Q: What does DFT-PBEsol give for a (010)-oriented surface of orthorhombic PuOsB4 [Cmmm, No. 65] (d_slab = 9.4 Å) (remark: not the ground state)?
A: The N(E) within ~0.2 eV of E_F is 1.115 states/eV per atom, the DOS spin polarization near E_F is 77.04 % and the largest atomic spin magnetic moment is 4.309 μB.

Q: What does r2SCAN+rVV10 give for FeAl3Si2 [Pbcn] (remark: doubtful: it includes the strain energy of another functional's geometry)?
A: The E_form is -0.16 eV atom⁻¹.

Q: What does DD-RSH-CAM give for cubic LuF3 [Pm-3m, No. 221]?
A: The calculated widest gap in the density of states around E_F is 13.96 eV and the calculated E_LUMO − E_HOMO is 13.96 eV.

Task: estimate the MACE-MPA-0 (machine-learned potential) result for cubic WMo2Cr [F-43m, No. 216].
Answer: volume 14.8 Å3/atom

Task: estimate the DFT-HSE06 result for a (110)-oriented surface of tetragonal Zr2MnRh [P4/mmm, No. 123] (d_slab = 9.0 Å).
Answer: DOS spin polarization near E_F -4.75 % and largest atomic spin magnetic moment 3.776 μB

Task: estimate the N12 result for Cl on the O site (6-fold site) in 6H-perovskite Ba3LaRu2O9 (site fraction 1/18).
Answer: total magnetic moment per cell 5 μB and largest atomic spin magnetic moment 0.842 μB

Task: estimate the DFT-PBEsol result for a (100)-oriented surface of monoclinic PdAgF4 [C2/m, No. 12] (d_slab = 7.1 Å) (remark: doubtful).
Answer: workfunction 6.51 eV

Task: estimate the DFT-r2SCAN result for the (101) surface of Sc3Ru2Al [P4/mmm] (6.1 Å film).
Answer: surface formation energy 2.00 J m-2

Q: What does DFT-HSE06 give for tetragonal Ga2AlP3 [I-4m2, No. 119]?
A: The calculated bandgap is 2.26 eV.

Task: estimate the r2SCAN+rVV10 result for P on the Se site (site 3 of 3) in monoclinic Mg3Zn5S5Se3 [Pm, No. 6] (site fraction 1/6) (remark: doubtful: the moment doesn't fit the electron count, so bands are partly filled on this k-mesh).
Answer: total magnetic moment per cell 0.556 μB and largest atomic spin magnetic moment 0.169 μB

Q: What does MACE-MPA-0 (machine-learned potential) give for tetragonal HfZrAg [P4/nmm, No. 129] (remark: doubtful: it relaxed to a cell whose proportions differ from the given one's by over 8%; without LO-TO splitting)?
A: The highest phonon wavenumber at q = 0 (without LO–TO splitting) is 168 1/cm.

Task: estimate the DFT-HSE06 result for the (110) surface of TlPS3 [Immm] (10.2 Å film).
Answer: average distance from each atom to its closest neighbor 2.255 Å, geometric slab thickness excluding atomic radii 7.962 Å and smallest interatomic separation 1.969 Å

Q: What does DFT-PBEsol give for a (11-20)-oriented surface of hexagonal Au2SnBi [P-6m2, No. 187] (d_slab = 8.9 Å)?
A: The workfunction is 4.43 eV.

Task: estimate the WC result for a (111)-oriented surface of cubic Li2PtH6 [Fm-3m, No. 225] (d_slab = 15.3 Å) (remark: doubtful: it includes the strain energy of another functional's geometry).
Answer: surface formation energy 0.22 J m-2

Q: What does DFT-PBEsol give for Mo on the Al site in NiAs-type AlP [P63/mmc, No. 194] (site fraction 1/24)?
A: The N(E) within ~0.4 eV of E_F is 0.224 states/eV per atom, the DOS spin polarization near E_F is 8.49 %, the total magnetic moment per cell is 2.295 μB and the largest atomic spin magnetic moment is 1.212 μB.

Task: estimate the DFT-PBEsol result for a neutral vacant Be site in rhombohedral K4BeAs2 [R-3m, No. 166] (relative to the pure elements, supercell of 49 atoms).
Answer: formation energy E_f 1.12 eV

Q: What does GW (G₀W₀@r2SCAN) give for P on the Sb site in monoclinic Ga5AlAs5Sb [Cm, No. 8] (site fraction 1/4)?
A: The calculated widest gap in the density of states around E_F is 1.519 eV and the calculated E_LUMO − E_HOMO is 1.519 eV.

Task: estimate the r2SCAN+D3(BJ) result for Rb3KAu2Sb2 [Pm].
Answer: calculated widest gap in the density of states around E_F 1.310 eV and calculated E_LUMO − E_HOMO 1.310 eV

Q: What does DFT-HSE06 give for a neutral vacant P site (next to 4 Ga) in rhombohedral Ga3AlP3Sb [R3m, No. 160] (periodic cell with 32 atoms)?
A: The calculated E_LUMO − E_HOMO is 0.000 eV.

Q: What does DFT-r2SCAN give for tetragonal PtNiRu2 [P4mm, No. 99]?
A: The volume is 13.2 Å3/atom.

Task: estimate the DFT-r2SCAN result for Se on the Te site (site 2 of 6) in a sheet of Bi5SbS3Te6 (site fraction 1/12) (remark: doubtful: the cells may differ in a second way, such as a distortion that only some of them made, so their differences needn't come from the stated change).
Answer: ΔE_sub -0.49 eV

Q: What does DFT-HSE06 give for monoclinic Cd8O2SeS5 [Pm, No. 6]?
A: The calculated bandgap is 1.73 eV.

Q: What does DFT-r2SCAN give for a (100)-oriented surface of tetragonal Ni7GaAs2 [I4/mmm, No. 139] (d_slab = 3.6 Å)?
A: The average distance from each atom to its closest neighbor is 2.274 Å and the smallest interatomic separation is 2.229 Å.

Task: estimate the DFT-r2SCAN result for Pb substituting for Nb (site 2 of 2) in Nb2C [Pnma] (1 in 16).
Answer: ΔE_sub 4.24 eV